First-principles data

With PET-OMat-S (machine-learned potential), we obtain for CaNi3Sb2 in C2/m a formation energy of -0.4 eV per atom.

Calculations on Ba6Zn6Ge3SnSi2 in No. 189 with PET-MAD-S 1.6 (machine-learned potential) yield a transverse speed of sound in a polycrystal of 2.449 km/s and an elastic Debye temperature of 266.0 K.

With DFT-HSE06, we obtain for a neutral Ga vacancy in SrPtGa in P-6m2 (24-atom cell, from the pure elements) (remark: doubtful: it includes the strain energy of another functional's geometry) a formation energy of 1.4 eV.

With PET-MAD-S 1.6 (machine-learned potential), we obtain for Nb2RhAl3 in No. 194 a volume of 15 Å³ per atom.

Calculations on a magnesium-on-platinum substitution in Pt2Al3 in No. 164 (1 out of 18) with SCAN yield a density of states within about 0.4 eV of the Fermi level of 0.175 states/eV per atom.

Calculations on Ta4NbW (110) in No. 123 (film thickness 6.9 Å) with HISS+SOC (remark: doubtful: it includes the strain energy of another functional's geometry) yield a surface energy of 2.9 J/m².

With DFT-r2SCAN, we obtain for CsRbCd2Sb2 in P4mm a density of states within about 0.4 eV of the Fermi level of 0.110 states/eV per atom.

Calculations on BaMgAu in No. 189 with DFT-PBEsol yield a bulk modulus of 38 GPa.

Calculations on Pd4Au in No. 71 with DFT-r2SCAN yield a volume of 15 Å³ per atom.

With DFT-PBEsol, we obtain for CoPdSn2 (10-10) in No. 164 (film thickness 6.8 Å) a surface energy of 1.2 J/m².

With DFT (LDA), we obtain for a (11-20) film of TlCdInBr6 (about 10 Å thick) a computed band gap of 2.6 eV.

With DFT-r2SCAN, we obtain for neutral hydrogen at an interstitial site in Sc6PtCu5 in No. 65 (36-site supercell) a largest shift of a host atom of 0.103 Å.

Calculations on Cd2GeSe4 in No. 82 with HSE12 yield a computed widest gap near the Fermi level of 2.204 eV and a computed gap between filled and empty levels of 2.204 eV.

With r2SCAN+D3(BJ), we obtain for P substituting for Te (site 3 of 3) in Nb2W2Se5Te3 in P1 (1 in 6) a lattice constant a of 3.442 Å, a lattice constant b of 5.985 Å, a lattice constant c of 13.72 Å, a mean distance from the doped site to its 3 nearest neighbours of 2.409 Å and a change in volume per atom of -1.290 %.

Calculations on Ta4Nb4HfTiC10 in No. 10 with AM05 (remark: doubtful: it includes the strain energy of another functional's geometry) yield an energy of mixing from Ta2Nb2TiC5 and Ta2Nb2HfC5 in the R-3m structure of 3.485 meV/atom.

Calculations on an iridium-on-selenium substitution (site 3 of 3) in ZrSe3 in No. 11 (1 out of 24) with r2SCAN+D3(BJ) (remark: doubtful: it includes the strain energy of another functional's geometry) yield a substitution energy of 4.1 eV.

Calculations on Y3MnAlPS6 in P1 (far pair) with GW (G₀W₀@HSE06) (remark: not the ground state) yield a computed widest gap near the Fermi level of 1.070 eV and a computed gap between filled and empty levels of 1.070 eV.

Calculations on a two-dimensional (2D) nanosheet of HRhS2 in No. 31 (2-layer slab) with HSE06+D3 yield a computed smallest direct gap of 1.750 eV.

With DFT-r2SCAN, we obtain for NiAuSnSb (11-20) in No. 156 (film thickness 10.3 Å) a density of states within about 0.2 eV of the Fermi level of 0.499 states/eV per atom.

Calculations on Ta2Te8ICl in No. 1 with rMGGAC (remark: doubtful) yield an electron effective mass of 0.55 electron masses.

Calculations on the (001) surface of LaSbO4 in C2/c (8.2 Å film) with DFT-PBEsol yield an electron affinity of 3.7 eV.

With HSE12s+SOC, we obtain for a (11-20) film of Y4C2Te (about 7 Å thick (on the ordered crystal's own axes), with Se for the outermost Te) a computed band gap of 0.0 eV.

With HSE12, we obtain for a titanium-on-vanadium substitution in corundum V2O3 in No. 167 (1 out of 16) a net spin moment of the cell of 31 μB and a largest spin moment on one atom of 1.775 μB.

Calculations on Ni3V2O8 in Cmce with PBEsol+DMFT yield a largest lasting moment of a d shell in the paramagnet of 1.828 μB and a largest instantaneous moment of a d shell of 1.880 μB.

With DFT-PBEsol, we obtain for a tantalum-on-neptunium substitution (next to 4 O and 2 S) in Np4SO3 in No. 221 (Ta doping level: 12.5%) a net spin moment of the cell of 24.41 μB and a largest spin moment on one atom of 3.204 μB.

With DFT-HSE06, we obtain for Y8Ti (101) in No. 139 (film thickness 8.8 Å) a density of states within about 0.2 eV of the Fermi level of 1.184 states/eV per atom.

Calculations on CaSnTeO6 in P312 with DFT-r2SCAN yield a formation energy of -1.9 eV per atom.

With r2SCAN+D3(BJ)+SOC, we obtain for Ti2GeSi3 (110) in No. 25 (film thickness 6.7 Å) a work function of 3.9 eV.

With vdW-DF3-opt2, we obtain for the (100) surface of YCo2Si2 in I4/mmm (5.7 Å film) (remark: doubtful: it includes the strain energy of another functional's geometry) a surface energy of 2.4 J/m².

Calculations on SrAgAuSnS4 in No. 5 with PET-OMat-S+D3(BJ) (machine-learned potential) yield a volume of 24 Å³ per atom.

With TPSS, we obtain for Ca4GeS5 in No. 79 a formation energy of -1.9 eV per atom.

With PET-OMat-S (machine-learned potential), we obtain for Lu4C3 in No. 220 a volume of 16 Å³ per atom.